Computed values

| Crystal | Space group | Case | Functional | Remark | Result |
|---|---|---|---|---|---|
| HfZrO₄ | Pc, No. 7 | yttrium-vacancy pair (Y(Zr)–V(O)), polar orthorhombic phase, Hf and Zr in alternate (001) planes, charge +2, spin 1/2, on the O site with 1 Hf and 2 Zr at a mean 2.11 Å, about C1 symmetry, nucleus: Y with 7 O at 2.18 to 2.79 Å, part of the defect, 2.35 Å from the atom with the most spin | hybrid DFT (HSE06) | - | net spin within the atom's Voronoi cell -0.001 electrons; site-projected net spin of p character (PAW sphere) 0.001 electrons; integrated d spin density inside the atomic PAW sphere -0.002 electrons; f component of the site's PAW-sphere spin magnetisation 0.001 electrons |
| gaseous StBu | - | name: tert-butanethiyl radical | binary-encounter-Bethe (BEB) theory on G0W0 levels//ωB97X-D3(BJ) | not checked against measurements | total ionisation cross section σ_ion for 10 eV electrons 0.168 Å²; total ionisation cross section σ_ion for 12 eV electrons 0.734 Å²; total ionisation cross section σ_ion for 15 eV electrons 2.35 Å²; total ionisation cross section σ_ion for 20 eV electrons 5.94 Å²; total ionisation cross section σ_ion for 30 eV electrons 11.0 Å²; total ionisation cross section σ_ion for 50 eV electrons 14.9 Å² |
| the reaction Si3H8* → SiH3SiH2* + SiH3* on Co/Si-terminated CoSi(100) precovered with 3.2 Me-amd per nm² | - | 1.56 nm² cell, Me-amd: N,N'-dimethylacetamidinate | harmonic transition-state theory on rev-vdW-DF2 | this method missed its lab check on clean surfaces' barriers; the layer has a lower arrangement that the search missed; the barrier may be far too high, as the path may not begin at the reactant's lowest pose; the barrier may be too low, as DFT didn't follow the whole path | log10 of the reverse rate coefficient in s⁻¹ per surface site at 300 °C, for unit coverages of the reacting species -8.3; log10 γ (reaction probability per gas-phase collision with the surface, no blocking by the layer, 300 °C) -16.3 |
| SiH₂I₂ adsorbed on chlorinated rutile TiO₂(110) with 2.6 terminal and 2.6 bridging Cl per nm² | - | adsorbed without dissociation, 0.87/nm² | RPBE-D3//r²SCAN+rVV10 | not checked against measurements; depends on the slab's thickness | adsorption energy (negative if bound) -0.68 eV |